Calculated properties

Crystal & Symmetry & System & measured & Theory & Remark & Result \\
\hline
melilite-type Ba2MnGe2O7 & - & ion: Cu, by: interstitial, directions: 3 & - & a learned potential (on structures that it relaxed and DFT didn't) & - & ML-potential 3D percolation barrier for interstitial Cu migration 0.90 eV \\
monoclinic Sr2Mn(PO4)(P2O7) & P2_1/c & - & - & r2SCAN+U & - & volumetric mass density 3.85 g/cm3; signed distance to the hull of all other phases (positive above) -7 meV/atom \\
rhombohedral ZrSnO3 & R-3 & - & - & QSGW & - & theoretical bandgap energy 4.47 eV \\
rhombohedral Bi3Cd5O12 & R-3 & - & - & r²SCAN & - & Wulff-shape surface energy Σγ_hkl A_hkl/ΣA_hkl 0.666 J/m^2; proportion of the equilibrium particle surface occupied by the dominant facet type 31 %; flatness of the minimum-surface-energy crystal shape 1.27; elongation ratio of the Wulff shape 1; Wulff shape sphericity Ψ 0.89; formation energy of a 5-nanometer particle -0.989 eV/atom \\
ThCu5Al7 & Imm2 & - & - & r²SCAN & - & mean E_vac for a set of vacancies 0.95 eV \\
orthorhombic Zn7In8Al8SnO32 (111) surface & Fmm2 & - & - & r²SCAN & - & surface energy 1.16 J/m^2 \\
tetragonal ErMn2Ge2 & I4/mmm & - & - & r2SCAN+rVV10 & 4f levels left out & theoretical bandgap energy 0.00 eV \\
tetragonal HfCd8Sn3Ge4P16 & I-4 & - & - & r2SCANh & - & ΔH_f -0.22 eV/atom \\
Tl2SiSe3 & P-1 & - & Tl2SiSe3 (phase not stated): band gap = 2.1 eV & HSE06 & - & theoretical bandgap energy 2.04 eV \\
rhombohedral Ni3Pt4 & R3 & - & - & r²SCAN & - & bulk modulus 222 GPa \\
tetragonal Tb4Pb2C & I4/mmm & B_i center & - & r²SCAN & 4f moments left out & B binding energy (one added atom) -1.02 eV; volume occupied by a single inserted B atom 15.8 Å3; total magnetic moment of the cell with one extra B atom relative to the pristine cell 0.00 μB \\
BaAg4Te3 & P4/mmm & - & - & r2SCAN+rVV10 & - & theoretical bandgap energy 0.47 eV \\
Dy2Zr2N3 & C2/m & neutral N vacancy & - & r²SCAN & 4f moments left out & M_tot(with vacancy) − M_tot(pristine) 0.00 μB \\
cubic AcSb & Fm-3m & - & - & HSE06 & - & magnetic moment per atom 0.00 Bohr magnetons per atom \\
Mg3Au2Zn & Cmmm & - & - & r²SCAN & - & mean E_vac for a set of vacancies 0.31 eV \\
delta-SrSiO3 & - & - & - & HSE06 & - & theoretical bandgap energy 6.27 eV \\
monoclinic Ba2CoO4 & P2_1/c & - & - & HSE06 & - & theoretical bandgap energy 3.08 eV \\
tetragonal MgHg2CdS4 & I-42m & Zn_i center & - & a hydrogen-like model (on r2SCAN+rVV10's band mass) & a hydrogen-like estimate & donor level below the CBM 0.01 eV; ionization energy of the deepest defect level, measured from the nearer band edge 0.05 eV \\
monoclinic Be2Ge2AsP3 & C2 & - & - & r²SCAN & - & theoretical bandgap energy 1.03 eV \\
rhombohedral MgZr2N & R-3m & - & - & GGA-PBEsol & - & magnetic moment per atom 0.00 Bohr magnetons per atom \\
orthorhombic V2Mn3Ga & Cmmm & - & - & r²SCAN & - & ΔH_f -0.28 eV/atom \\
monoclinic Ag2SnTe2S & Cc & - & - & r²SCAN & - & mean atomic volume 30.3 A^3/atom \\
rhombohedral Ba4SnS5 & R-3m & - & - & r2SCAN+rVV10 & - & mean atomic volume 31.0 A^3/atom \\
HfAu9 & C2/m & (113) surface & - & PET-MAD & - & E_ads(H2O, molecular) (MLIP energies and geometries) -1.28 eV \\
cubic HfMnCo4 & F-43m & - & - & r²SCAN & - & ΔH_f -0.27 eV/atom \\
AlAs (110) surface & - & - & - & RPBE & - & H adsorption energy (RPBE) 0.80 eV \\
monoclinic CuCrTeO6 & Pc & - & - & r2SCAN+U & - & ΔH_f -1.35 eV/atom \\
hexagonal BaAg3Ga2 & P6/mmm & neutral V_Ba center, at the Ba-rich extreme & - & r²SCAN & - & formation energy E_f 1.99 eV \\
MgGaO(BO3) & Pnma & - & - & r2SCAN+rVV10 & - & volumetric mass density 4.30 g/cm3; signed distance to the hull of all other phases (positive above) -4 meV/atom; cohesive energy 5.85 eV/atom \\
AuCu3-type UAl3 & - & transition: Néel & - & r²SCAN & - & energy of the spin-disordered state relative to the magnetically ordered state 67 meV per spin; fraction of the local moment magnitude retained in the spin-disordered state 99 %; P(spin-disordered) − P(spin-ordered) 0.2 GPa \\
monoclinic C2SO4F4 & P2_1/c & - & - & DD-RSH-CAM & - & theoretical bandgap energy 11.14 eV \\
monoclinic CaGe2Cl6 & P2_1/c & - & - & r2SCAN+rVV10 & - & rigidity modulus 8 GPa; elastic modulus (E) 21 GPa \\